Calculated properties

- zinc-blende indium antimonide, Y_In center, 1 in 16: vdW-DF theoretical energy of the lowest unoccupied state relative to the highest occupied state 0.000 eV
- Cd2Sn2P3Sb in C2, Se substituting for P (site 2 of 2), 1 in 12: rev-vdW-DF2 theoretical energy of the lowest unoccupied state relative to the highest occupied state 0.000 eV
- MgZrTa2O8 in P2, neutral v_Ta center (site 1 of 2), 24-atom cell: DD-r2SCANH theoretical energy of the lowest unoccupied state relative to the highest occupied state 1.070 eV, total spin magnetic moment of the cell 5 Bohr magnetons, largest local magnetic moment (spin contribution) 1.290 Bohr magnetons
- pyrite-type palladium pernitride in Pa-3, Rh_Pd center, 1 in 8: r2SCAN theoretical energy of the lowest unoccupied state relative to the highest occupied state 0.000 eV
- Ga23GeSe12S12 in P31m: HSE06+D3(BJ) theoretical energy of the lowest unoccupied state relative to the highest occupied state 0.211 eV, largest local magnetic moment (spin contribution) 0.174 Bohr magnetons
- BeHg2Te3 in P3m1: PBEsol theoretical energy of the lowest unoccupied state relative to the highest occupied state 0.000 eV
- TiSnS2Se2 in P-3m1, Nb_Ti center, 1 in 4: SCAN theoretical energy of the lowest unoccupied state relative to the highest occupied state 0.000 eV
- ordered Zn2Sn0.5Ge0.5O4 in C2/m, neutral Ge_Zn center (4-fold site), 28-atom cell: DD-RSH-CAM theoretical energy of the lowest unoccupied state relative to the highest occupied state 1.883 eV